{"formula": "La₆Ir₂Te₃Se", "sg": "No. 12", "xc": "r2SCAN+rVV10", "bulk modulus B0 [GPa]": 64}